rev-vdW-DF2//r2SCAN+rVV10 run on clean GaAs(111)A-2×2, reaction Ga(C2H5)3(g) → Ga(C2H5)2* + C2H5* (dissociative adsorption; Ga(C2H5)2 goes to the As atom and C2H5 to the Ga atom) at two bonded surface atoms (bare Ga and bare As), 1.66 nm² cell (remark: not checked against measurements) finished: E_ads before reaction (negative = bound) = -0.76 eV, reaction energy ΔE, separated reactants → product = -1.20 eV
r2SCAN on r2SCAN+rVV10 geometries run on bare TiN(100), C atom (in C2H6Ga; bonded to 3 H and Ga; one of 2 alike) of the adsorbed product of the step GaMe3 → GaMe2* + Me*, coverage 0.86 per nm² (remark: the program warned about the relaxation's electronic state; the product may have lower forms) finished: ground-state partial charge on C from Bader analysis = -0.48 e, C Bader charge (core-hole state, incl. hole charge) = -1.21 e, gain in QTAIM electron population of the adsorbate due to the core hole (exaggerates the charge transfer) = 0.60, highest minus lowest initial-state C 1s core-level shift (CLS) among like atoms = 0.07 eV
DFT-r2SCAN run on an extra Ta atom in amorphous Ru72B28, relaxed from the largest voids, mean over sites (remark: not checked against measurements; a learned potential made the glass; other atoms move most in some hops; some hops end in hardly any well) finished: transition-state solution energy for the easiest hop, relative to bulk tantalum = 1.85 eV
r2SCAN+rVV10 run on a-InGaZnO4 (6.9 OH/nm²), gain peak (mostly the umbrella of CH3 bonded to Si) in the infrared difference spectrum (after less before, reacting groups only, field normal to the surface, 20 cm-1 line width) of the step O-H* + SiMe3(NMe2) → O-SiMe3* + HNMe2, 1.2 nm² cell (remark: such values missed their lab check in r2SCAN+rVV10; one small patch, and a learned potential made the glass; the product may have lower forms) finished: harmonic frequency ω = 1257 1/cm